Simulation summary

Q: What does DD-RSH-CAM give for In on Dy's site in cubic Dy2O3 (on the 8a site with 6 O neighbours at a mean 2.28 Å) (remark: this charge state isn't settled)?
A: The distance from the In atom to its nearest neighbour, O (charge +2) is 2.07 Å, the displacement of the In atom from the lattice site (charge +2) is 0.35 Å, the distance from the In atom to its nearest neighbour, O (charge +1) is 2.12 Å, the displacement of the In atom from the lattice site (charge +1) is 0.14 Å, the distance from the In atom to its nearest neighbour, O (charge 0) is 2.20 Å and the displacement of the In atom from the lattice site (charge 0) is 0.00 Å.

Q: What does LAK on r2SCAN geometries give for an In atom (bonded to 6 O; 3.47 Å from the defect) at interstitial H (charge -1; as H on metal; nearest metals Zn at 1.7 Å, In at 2.1 Å, Zn at 2.9 Å, Ga at 3.0 Å and In at 3.2 Å) in glassy InGaZnO4 (remark: such values missed their lab check, which had only other elements; a learned potential made the glass; usually not the lowest form at this charge; includes a lasting rearrangement of the glass)?
A: The quadrupole coupling C_Q of ¹¹⁵In is -123 MHz.

Q: What does RPBE + harmonic transition-state theory on rescaled rev-vdW-DF2 geometries and vibrations give for B in-diffusion at Al-terminated Al3Ta(110) (1.4 boron atoms nm⁻², surface to subsurface (depth ≤ 2.15 Å), most stable site in each region) (remark: not checked against measurements; a lower route may have been missed; the saddle leads to a state with a displaced host atom)?
A: The log10 of the rate constant in s⁻¹ (200 °C) is 7.6, the log10 of the rate constant in s⁻¹ (300 °C) is 8.5 and the log10 of the rate constant in s⁻¹ (400 °C) is 9.2.

Q: What does r2SCAN-D4//ωB97X-D3(BJ) give for the gas-phase dissociation ZrCpH3 → ZrH3 + Cp (remark: not checked against measurements)?
A: The bond dissociation energy at 0 K is 4.51 eV.

Task: estimate the RPBE ΔSCF on r2SCAN+rVV10 geometries result for a surface Ir atom (bonded to H and 9 Ir; level with the adsorbate-free surface's top heavy atom; one of 6 alike) beside reacted RuCp2 (split into C10H8Ru (on Ir) and 2 × H (on Ir)) on adsorbate-free Ir(111) (adsorbate coverage of 0.98 per nm²) (remark: its lab check passed, but had no case like this; other products may be lower).
Answer: core-level Ir 4f7/2 binding energy (from the Fermi level, calibrated to one measured line) 60.34 eV and core-level Ir 4f7/2 binding-energy shift (relative to the substrate's own line) -0.47 eV

Q: What does DFT-r2SCAN give for an O atom (bonded to 1 In and 2 Ga; 3.43 Å from the defect) at interstitial H (charge +1; as a hydroxyl; nearest metals In at 2.4 Å, Ga at 2.7 Å, In at 2.7 Å, In at 2.8 Å and In at 2.9 Å) in amorphous oxide of In and Ga in the atomic ratio 3:1 (remark: such values missed their lab check; a learned potential made the glass)?
A: The quadrupole coupling C_Q of ¹⁷O is 3.22 MHz and the field-gradient asymmetry η is 0.77.

Q: What does scalar-relativistic r2SCAN give for a two-atom system of uncharged Be and Ar in free space (lowest state found, E_int/Vnn, with Vnn the nuclear repulsion energy) (remark: not checked against measurements)?
A: The screening function (3.5 Å apart) is 8.27e-05.

Task: estimate the DFT-HSE06 result for Ni_Hf in baddeleyite-type hafnium oxide (charge +2, spin 1, about C1 symmetry, nucleus: Ni with 6 O at 1.84 to 2.01 Å, part of the defect, 1.94 Å from the atom with the most spin) (remark: a lower, rearranged state exists).
Answer: net spin on the atom (in its Voronoi cell) -0.047 electrons, net s spin on the atom (in its PAW sphere) -0.003 electrons, net p spin on the atom (in its PAW sphere) -0.005 electrons and net d spin on the atom (in its PAW sphere) -0.038 electrons